Computed values

borophosphosilicate glass with a 3:2:14 molar ratio of boron to phosphorus to silicon (model composition Si<sub>28</sub>B<sub>6</sub>P<sub>4</sub>O<sub>75</sub>), reaction B-O + H2O → B-OH + H-O of one molecule with one B-O bond, at one 1.37 Å bond of the attacked BO3 unit, selected for low transition-state energy, the leaving O bridging 1 B and 1 Si at an angle of 123°; r2SCAN+rVV10 (remark: barely checked against measurements; the glass is a bond-switching model; probably about 0.2 eV too low, to judge by coupled cluster on molecules); transition-state energy relative to the gas-phase molecule and pristine glass: 0.41 eV; barrier to reaction from the molecule's energetically most favourable state beside the bond: 1.14 eV
an N vacancy near the interface of Si2N2O on Si(001), 3.2 Å into the amorphous Si2N2O from interface 2, at a site bonded to 3 Si; HISS (remark: one site in one model; one charge is only metastable; the same calculation in HSE06 missed its lab check); energy of the +1/0 charge transition level above the valence-band maximum of silicon: 1.55 eV
Al(CH3)3 on a clean Mo(110) slab, coverage 0.89 × 10¹⁴ cm⁻², molecular state; r2SCAN+rVV10 (remark: at best metastable, as a reacted form is lower in r2SCAN+rVV10); shortest interfacial Al-Mo bond, adsorbate Al to substrate Mo: 2.70 Å; shortest interfacial C-Mo bond, adsorbate C to substrate Mo: 2.56 Å; largest Δr(Al–C) upon adsorption: 0.064 Å; largest Δr(C–H) upon adsorption: 0.034 Å
reaction TiCpCl3* + H* → TiCl3* + CpH* on Si-terminated C49-TiSi2(021) (axes a < c < b); harmonic transition-state theory on optB88-vdW//rev-vdW-DF2 (remark: the same calculation in rev-vdW-DF2 missed its lab check on barriers; the surface itself rearranges; only an estimate, as no saddle converged); log10(k<sub>rev</sub>/s⁻¹) at 300 °C, per site at unit coverages: -0.8
gas-phase DEA channel Mg(SiH<sub>3</sub>)Cl + e⁻ → MgCl⁻ + SiH<sub>3</sub>; B2GP-PLYP-D3(BJ)//ωB97X-D3(BJ) (remark: not checked against measurements); thermochemical onset at 0 K: 0.99 eV
a-InGaZnO<sub>4</sub> obtained at a quenching rate of 270 K ps⁻¹, In atom (bonded to 6 O at 2.12 to 2.32 Å), quenched structure 8, no defects; r2SCAN with semicore states (remark: such values missed their lab check, which had only other elements; a learned potential made the glass; the sign means little, as η is near 1); ¹¹⁵In nuclear quadrupole coupling constant (C_Q): -100 MHz
wurtzite aluminum nitride, vacancy–B defect pair (Vac<sub>Al</sub>–B<sub>Al</sub>), charge -3, atom: N with 3 Al at 1.78 to 1.79 Å, 2.1 Å from the defect; HSE06 ΔSCF on r2SCAN geometries (remark: such values missed their lab check); change in nitrogen 1s binding energy from its perfect-crystal value: -3.10 eV
the gas-phase reaction Rh(MeCp)(cod) → Rh(cod) + MeCp, cod: 1,5-cyclooctadiene; ωB97M-V//PBE0-D3(BJ) (remark: not checked against measurements; unsure, as CCSD(T) disagrees); bond dissociation enthalpy (BDE) at 298 K: 382.1 kJ/mol; reaction Gibbs free energy at 298 K and 1 bar: 318 kJ/mol; reaction Gibbs free energy at 500 K and 1 bar: 273 kJ/mol; reaction Gibbs free energy at 700 K and 1 bar: 228 kJ/mol